Simulation summary

PbAuNi₂ (space group Fm3̄m) by DFT-PBEsol → average volume per atom 15.0 Å³ per atom
GeSiC₂ (space group R3m) by PBE+D3 → average volume per atom 11.8 Å³ per atom
calcite-type FeBO₃, uniaxial strain ε = +1.6% along [0001] by DFT-PBEsol (remark: not the ground state) → computed energy band gap 0.00 eV
Cs2TaNbO6 (space group P4/mmm) by DFT-r2SCAN → average volume per atom 13.9 Å³ per atom
In₂SeS (space group R3m) by r2SCAN+D3(BJ) → reciprocal of the direction-averaged inverse hole effective mass 0.311 m_e
Ni₃Co₃Fe₂ (space group P4̄m2), -0.8% equibiaxial strain in (001) by DFT-PBEsol → average volume per atom 10.5 Å³ per atom
SnZrS₄ (space group P3m1) by PBE+D3(BJ) → computed smallest direct gap 1.553 eV
Zr₃Hf₂S₇Se₃ (space group P3m1), -3% equibiaxial strain in (0001) by rev-vdW-DF2 → average volume per atom 22.0 Å³ per atom
AlGaIn₂P₄ (space group Cm), -3% equibiaxial strain in (001) by r2SCAN+D3(BJ)-ATM → direction-averaged optical dielectric constant 8.889, mean long-wavelength refractive index 2.981
Cu₅In₃O₄ (space group Pm), 4 GPa by DFT-PBE → electronic DOS in a window of about ±0.4 eV centered on the Fermi energy 0.180 states/eV per atom
MoSSe (space group P6₃mc), +1.6% axial strain along [11̄00] at fixed cross-section by PET-OMat-S+D3(BJ) (machine-learned potential) → lowest zone-centre optic mode frequency (negative when imaginary) 25.75 cm⁻¹
Co₉Fe₂Mn (space group P4/mmm) by PET-OMat-S (machine-learned potential) → K_0 122 GPa
V₂SnNiO₈ (space group C2/m) by PET-OMat-S (machine-learned potential) → lowest zone-centre optic mode frequency (negative when imaginary) 136.2 cm⁻¹
IrTa₂ (space group I4/mcm) by DFT-PBE → E_form -0.42 eV atom⁻¹
rock-salt PbTe (space group Fm-3m), -2.4% uniaxial strain along [001] by GW (G0W0 from PBE) → computed smallest direct gap 0.962 eV [measured: unstrained PbTe (rocksalt, Fm-3m): smallest direct gap 0.32 eV (300 K, direct)]
Cd₂SeTe (space group R3̄m) by PET-OMAD-S (machine-learned potential) → average volume per atom 24.6 Å³ per atom